DFT results

We ran PBEsol on the (101) CuY$_{3}$Zn$_{2}$ surface (P4/mmm) (6.6 Å slab) and found that its E$_{surf}$ is 1.3 J/m2.

When the (101) Ag$_{2}$RuV surface (P4/nmm) (8.6 Å slab) is calculated with PET-OMAD-S (machine-learned potential), the E$_{surf}$ is 1.9 J/m2.

We ran AM05 on the (001) surface of vanadium metal (V) (Fd$\bar{3}$m) (8.0 Å slab) (remark: doubtful: it includes the strain energy of another functional's geometry) and found that its E$_{surf}$ is 3.1 J/m2. When V (bcc, Im-3m) is measured, the mean surface energy is 2.5 J/m².

When the (101) AlNb$_{5}$Sn$_{2}$ surface (I4/mcm) (9.2 Å slab) is calculated with PBEsol, the E$_{surf}$ is 2.0 J/m2.

When the (010) AsGa$_{4}$NP$_{2}$ surface (Cm) (3.7 Å slab) is calculated with r2SCAN, the E$_{surf}$ is 0.6 J/m2.

We ran PBEsol on the (0001) Ru$_{3}$Ta surface (R$\bar{3}$m) (15.4 Å slab) and found that its E$_{surf}$ is 2.6 J/m2.

We ran EAM (force field) on the (0001) Fe$_{7}$Ni$_{2}$ surface (P$\bar{3}$m1) (14.6 Å slab) and found that its E$_{surf}$ is 2.1 J/m2.

We ran PET-MAD-S 1.6 (machine-learned potential) on the (110) monoclinic C$_{5}$V$_{6}$ surface (C2/m) (8.4 Å slab) and found that its E$_{surf}$ is 2.9 J/m2.

When the (11-20) surface of SrZn2F6 (P-31m) (10.6 Å film) is calculated with PBEsol, the E$_{surf}$ is 0.5 J/m2.

When the (11$\bar{2}$0) As$_{2}$Mg$_{2}$Sr surface (P$\bar{3}$m1) (4.4 Å slab) is calculated with MACE-MPA-0 (machine-learned potential), the E$_{surf}$ is 0.7 J/m2.

We ran vdW-DF-cx on the (110) surface of ZrTi2V2N5 (I4/mmm) (6.4 Å film) (remark: doubtful: it includes the strain energy of another functional's geometry) and found that its E$_{surf}$ is 1.6 J/m2.

When the (100) ordered CuIn$_{0.5}$Al$_{0.5}$SSe surface (C2) (11.0 Å slab) is calculated with r2SCAN+SOC (remark: doubtful: it includes the strain energy of another functional's geometry), the E$_{surf}$ is 0.9 J/m2.

We ran r2SCAN on the (110) surface of CrIrAl2 (Fm-3m) (8.5 Å film) and found that its E$_{surf}$ is 1.8 J/m2.

We ran HSE06 on the (010) Cl$_{3}$CsK$_{2}$ surface (Immm) (6.6 Å slab) and found that its E$_{surf}$ is 0.1 J/m2.

When the (0001) surface of La2Pd6Al (R-3m) (17.4 Å film) is calculated with PET-OMat-S (machine-learned potential), the E$_{surf}$ is 0.8 J/m2.

We ran PET-OMat-S (machine-learned potential) on the (100) Pd$_{5}$Sn surface (C2/m) (12.4 Å slab) and found that its E$_{surf}$ is 1.4 J/m2.

We ran MACE-MPA-0+D3(BJ) (machine-learned potential) on the (10$\bar{1}$0) surface of strontium zincate (SrZnO$_{2}$) (P3$_{1}$21) (16.3 Å slab) and found that its E$_{surf}$ is 1.2 J/m2.

When the (110) surface of Ta3Ru (Fm-3m) (9.0 Å film) is calculated with MACE-MPA-0 (machine-learned potential), the E$_{surf}$ is 2.6 J/m2.

When the (311) Ag$_{3}$Pt surface (Pm$\bar{3}$m) (4.8 Å slab) is calculated with optB88-vdW (remark: doubtful: it includes the strain energy of another functional's geometry), the E$_{surf}$ is 1.4 J/m2.

When the (11$\bar{2}$0) Au$_{2}$CaMg surface (R$\bar{3}$m) (4.7 Å slab) is calculated with r2SCAN, the E$_{surf}$ is 0.8 J/m2.

When the (11$\bar{2}$0) Br$_{2}$INa surface (P6$_{3}$/mmc) (6.9 Å slab) is calculated with PET-OMat-S (machine-learned potential), the E$_{surf}$ is 0.1 J/m2.

When the (11$\bar{2}$0) H$_{6}$IrLiRb$_{2}$ surface (P$\bar{3}$m1) (11.8 Å slab) is calculated with PET-OMat-S+D3(BJ) (machine-learned potential), the E$_{surf}$ is 0.5 J/m2.

When the (110) surface of GaAl4N5 (I4/m) (4.6 Å film) is calculated with r2SCAN, the E$_{surf}$ is 2.7 J/m2.

We ran PET-OMat-S (machine-learned potential) on the (10$\bar{1}$0) AlHf$_{2}$Ni$_{4}$Zn surface (P$\bar{3}$m1) (10.5 Å slab) and found that its E$_{surf}$ is 2.3 J/m2.